| crystal | space group | case | theory | remark | result |
|---|---|---|---|---|---|
| titanium hafnium niobium oxide TiHf₂NbO₈ | Pmm2 | Er_Hf (site 2 of 2), 1 in 4 | MACE-MPA-0 (machine-learned potential) | - | substitution energy -0.3 eV |
| indium aluminum selenide InAlSe₃ | - | As_Se (next to 3 Al) in a sheet, 8.33% As | HSE06 hybrid DFT | doubtful | work function Φ 6.5 eV |
| RhPSe(110) | P2₁3 | 8.2 Å film | MGGAC | - | E_vac − E_CBM 4.7 eV |
| K₂CdGeS₄ | I4̄2m | - | B3LYP | - | calculated band gap Eg 4.1 eV |
| Mo₃VS₃Se₅ | P3m1 | Ti_Mo (site 1 of 3), 1 in 9 | r²SCAN+rVV10 | - | substitution energy -0.5 eV |
| ordered Cd₀.₂₅Zn₀.₇₅S(100) | Pmn2₁ | 9.6 Å film | r2SCAN meta-GGA | - | ionization potential (IP) 6.3 eV |
| ordered Hg₀.₅Zn₀.₅S₀.₂₅Te₀.₇₅ | Cm | - | r2SCAN meta-GGA | - | calculated min. direct gap 0.209 eV |
| V-Mo-Mn compound V₂MoMn | Fm3̄m | (110) facet, 10.4 Å film | HSE06 hybrid DFT | - | calculated band gap Eg 0.0 eV |
| scandium molybdenum arsenide Sc₆MoAs₂ | P6̄2m | (101̄0) facet, 6.3 Å film | WC | - | density of electronic states g(E) within roughly 0.2 eV on either side of the Fermi level 0.888 states/eV per atom |
| chromium nitride Cr₃N | P6₃22 | (112̄0) facet, 6.9 Å film | DFT (PBEsol) | - | surface energy per unit area 3.3 J m⁻² |
| tungsten molybdenum aluminum nitride WMo₂AlN₄ | P3m1 | (112̄0) facet, 7.4 Å film | HSE06 hybrid DFT | - | work function Φ 3.8 eV |
| cadmium zinc telluride CdZn₅Te₆ | R3 | V_Te⁰ (site 3 of 4), 24-atom cell | DD-PBE0 | - | calculated widest gap in the density of states around EF 2.089 eV; calculated HOMO-LUMO gap 2.089 eV |
| fcc Fe | - | Ag_Fe, 1 in 27 | r2SCAN meta-GGA | - | substitution energy 1.1 eV |
| Pd4Au2Ag | P1 | neutral Au vacancy (next to 2 Ag, 2 Au and 8 Pd), 28-atom cell, from the pure elements | DFT (PBEsol) | - | ΔEf 1.7 eV |
| ordered LiSn₀.₅Ge₀.₅S₂ | Cm | Sb_Ge, 1 in 4 | CAM-B3LYP | doubtful | calculated widest gap in the density of states around EF 3.476 eV |
| barium tin phosphide Ba₄SnP | P4/mmm | (101) facet, 4.6 Å film | HSE06 hybrid DFT | - | calculated band gap Eg 0.0 eV |